At the DFT (r2SCAN) level, the (110) surface of LaNiSn2 (space group Cmcm) (remark: on (110), next to La and Sn) shows a r2SCAN E_act for surface dissociation of H2 (gas-phase initial state) of 0.064 eV, an activation barrier Ea for H2(ads) dissociation calculated with the r2SCAN functional of 0.21 eV, a H2 dissociation TS energy (r2SCAN) of 0.06 eV and a H2 dissociated-state energy with the fragments next to each other (r2SCAN meta-GGA) of -0.14 eV.

According to r²SCAN+rVV10, Cu2BeSiTe4 (space group I-42m) has a crystal elongation from the Wulff construction of 1.06, a flatness of the minimum-surface-energy crystal shape of 1, a Wulff area fraction of the main facet family of 47 %, a Wulff-averaged surface energy of 0.552 J m⁻², a formation energy of a 5 nm nanoparticle of -0.058 eV/atom and an ECS sphericity of 0.95.

At the DFT (r2SCAN) level, MnFe6Ge6 (space group P6/mmm) shows a shear modulus of 73 GPa and a Young's modulus of 182 GPa.

According to r²SCAN+rVV10, the (0001) facet of InSi6Te8 (space group R-3) has a workfunction of 4.6 eV.

According to RPBE, the (0 0 1) facet of D0a NbPt3 has an oxygen adsorption energy calculated with the RPBE functional of 0.12 eV, an E_ads of OH (RPBE) of 0.03 eV and a RPBE-calculated ΔE_ads(O) − ΔE_ads(OH) of 0.10 eV.

According to DFT (r2SCAN), Ho3ScO6 (space group R-3) has a V/N of 14 Å^3/atom.

According to DFT (r2SCAN), GdAuAl2 (space group Cmcm) has a surface energy of the most stable facet and termination of 1.27 J m⁻².

At the r²SCAN+rVV10 level, Ba2OTe (space group P4/nmm) shows a mass per unit volume of 5.48 g/cm3, an energy above the convex hull of competing phases of -47 meV per atom and a cohesion energy of 4.97 eV/atom.